Simulation summary

compound, case, functional, remark, result
gaseous WCp(CO)2, name: dicarbonyl(cyclopentadienyl)tungsten, PBE0-D3(BJ)//ωB97X-D3(BJ), not checked against measurements; a ground state's spin is unsure, vertical ionization energy 7.25 eV; adiabatic ionization energy 6.92 eV; vertical electron affinity 1.45 eV; adiabatic electron affinity 1.65 eV; anion vertical detachment energy 1.81 eV
gaseous Zr(OiPr)2, name: diisopropoxozirconium, PBE0-D3(BJ)//ωB97X-D3(BJ), not checked against measurements; a ground state's spin is unsure, vertical ionization energy 5.67 eV; adiabatic ionization energy 5.46 eV; vertical electron affinity 0.25 eV; adiabatic electron affinity 0.56 eV
gaseous Hf(OMe), name: methoxohafnium, B2GP-PLYP-D3(BJ)//ωB97X-D3(BJ), not checked against measurements, vertical ionization energy 6.24 eV; adiabatic ionization energy 6.03 eV
gaseous WF2(NH2), name: amidodifluorotungsten, r2SCAN-D4//ωB97X-D3(BJ), not checked against measurements; a ground state's spin is unsure, vertical ionization energy 7.69 eV; adiabatic ionization energy 7.62 eV; vertical electron affinity 0.44 eV; adiabatic electron affinity 0.68 eV